First-principles data

At the r2SCAN+rVV10 level, cubic NbN(100) on a hexagonal Dy(0001) substrate, coincidence cell 2 shows a work per unit area to separate the interface into two free surfaces of 2.90 J/m^2, a shortest interatomic distance across the interface of 2.29 Å and a CPD of -0.330 eV.

At the r2SCAN+rVV10 level, V(110) in contact with orthorhombic perovskite-type SrHfO3(001) (remark: this method failed a lab check: a work of adhesion's change between two substrates) shows a reversible work per unit area to separate the interface into two free surfaces of 2.46 J/m^2, an interfacial work of adhesion (bounded above by 2γ of the metal) of 2.46 J/m^2 and an angle of contact of 99.2 degrees.

At the r2SCAN+rVV10 level, tetragonal Bi2O2Se(101) on a monoclinic PbTi3O7(001) substrate shows a work per unit area to separate the interface into two free surfaces of 1.12 J/m^2, a shortest interatomic distance across the interface of 1.89 Å and a dipole-induced potential shift at the interface of -1.87 eV.

According to r2SCAN+rVV10, cubic Al(100) on a tetragonal LaOCl(001) substrate (remark: this method failed a lab check: work of separation) has a work per unit area to separate the interface into two free surfaces of 0.244 J/m^2.

According to r2SCAN+rVV10, hexagonal Ti(0001) on a cubic Rb2O(111) substrate (remark: this method failed a lab check: work of separation) has a work per unit area to separate the interface into two free surfaces of 0.498 J/m^2.

According to r2SCAN+rVV10, cubic LiBr(100) on an orthorhombic CsPbBr3(010) substrate has a work per unit area to separate the interface into two free surfaces of 0.237 J/m^2, a shortest interatomic distance across the interface of 2.62 Å and a dipole-induced potential shift at the interface of -0.0141 eV.

According to r2SCAN+rVV10, cubic LiF(100) on a rhombohedral Al4C3(0001) substrate has a work per unit area to separate the interface into two free surfaces of 0.569 J/m^2, a shortest interatomic distance across the interface of 2.06 Å and a dipole-induced potential shift at the interface of -1.20 eV.

According to r2SCAN+rVV10, tetragonal BaTiO3(110) on a cubic Y2Ti2O7(110) substrate has a work per unit area to separate the interface into two free surfaces of 1.30 J/m^2, a shortest interatomic distance across the interface of 1.80 Å and a dipole-induced potential shift at the interface of 0.0329 eV.

At the r2SCAN+rVV10 level, P42/mnm IrO2(100) on C2/m Ga2O3(100) (remark: this method failed a lab check: work of separation) shows a work per unit area to separate the interface into two free surfaces of 1.56 J/m^2.

According to r2SCAN+rVV10, cubic Ag(111) on a cubic BeS(110) substrate (remark: this method failed a lab check: work of separation) has a work per unit area to separate the interface into two free surfaces of 0.502 J/m^2.

According to r2SCAN+rVV10, Li(110) in contact with fluorite-type CaF2(110) (remark: this method failed a lab check: a work of adhesion's change between two substrates) has a reversible work per unit area to separate the interface into two free surfaces of 0.870 J/m^2, an interfacial work of adhesion (bounded above by 2γ of the metal) of 0.871 J/m^2 and an angle of contact of 53.9 degrees.

At the r2SCAN+rVV10 level, tetragonal HfSiO4(100) on a cubic InP(110) substrate shows a work per unit area to separate the interface into two free surfaces of 0.944 J/m^2, a shortest interatomic distance across the interface of 2.24 Å and a dipole-induced potential shift at the interface of 0.265 eV.

At the r2SCAN+rVV10 level, tetragonal Hf3Te2(001) on a cubic LiCl(100) substrate (remark: this method failed a lab check: work of separation) shows a work per unit area to separate the interface into two free surfaces of 0.327 J/m^2.

According to r2SCAN+rVV10, P-6m2 WC(10-10) on Im-3m Ta(100) has a work per unit area to separate the interface into two free surfaces of 5.21 J/m^2, a shortest interatomic distance across the interface of 2.07 Å and a CPD of 1.41 eV.

According to r2SCAN+rVV10, Fm-3m KCl(110) on I-42d CuInS2(110) has a work per unit area to separate the interface into two free surfaces of 0.451 J/m^2, a shortest interatomic distance across the interface of 2.55 Å and a dipole-induced potential shift at the interface of -1.75 eV.

At the r2SCAN+rVV10 level, Ru(0001) in contact with X2 oxyorthosilicate-type Y2SiO5(−111) (remark: this method failed a lab check: a work of adhesion's change between two substrates) shows a reversible work per unit area to separate the interface into two free surfaces of 1.30 J/m^2, an interfacial work of adhesion (bounded above by 2γ of the metal) of 1.30 J/m^2 and an angle of contact of 127 degrees.

According to r2SCAN+rVV10, HfO2(100) [Pca21] on a tetragonal ZnP2(001) substrate has a work per unit area to separate the interface into two free surfaces of 0.958 J/m^2, a shortest interatomic distance across the interface of 2.03 Å and a dipole-induced potential shift at the interface of 0.261 eV.

At the r2SCAN+rVV10 level, cubic BaF2(110) on a rhombohedral LaAlO3(11-20) substrate shows a work per unit area to separate the interface into two free surfaces of 0.891 J/m^2, a shortest interatomic distance across the interface of 1.89 Å and a dipole-induced potential shift at the interface of -2.61 eV.

At the r2SCAN+rVV10 level, rhombohedral KLaO2(0001) on a cubic CeO2(111) substrate shows a work per unit area to separate the interface into two free surfaces of 0.384 J/m^2, a shortest interatomic distance across the interface of 3.09 Å and a dipole-induced potential shift at the interface of -2.31 eV.

According to r2SCAN+rVV10, Im-3m Li(110) on Im-3m V(110) has a work per unit area to separate the interface into two free surfaces of 2.16 J/m^2, a shortest interatomic distance across the interface of 2.87 Å and a CPD of -1.66 eV.

At the r2SCAN+rVV10 level, I4/mcm RbN3(001) on F-43m CdSe(100) shows a work per unit area to separate the interface into two free surfaces of 0.831 J/m^2, a shortest interatomic distance across the interface of 2.32 Å and a dipole-induced potential shift at the interface of -0.896 eV.

According to r2SCAN+rVV10, Fm-3m KCl(110) on F-43m ZnS(110) has a work per unit area to separate the interface into two free surfaces of 0.282 J/m^2, a shortest interatomic distance across the interface of 2.35 Å and a dipole-induced potential shift at the interface of -0.964 eV.

According to r2SCAN+rVV10, P4/nmm BaHCl(001) on I-42m Ag2BaGeS4(001) has a work per unit area to separate the interface into two free surfaces of 0.275 J/m^2, a shortest interatomic distance across the interface of 3.07 Å and a dipole-induced potential shift at the interface of 0.0771 eV.

At the r2SCAN+rVV10 level, Fm-3m LiI(100) on F-43m NbRuSb(110) shows a work per unit area to separate the interface into two free surfaces of 0.785 J/m^2, a shortest interatomic distance across the interface of 2.75 Å and a dipole-induced potential shift at the interface of -1.14 eV.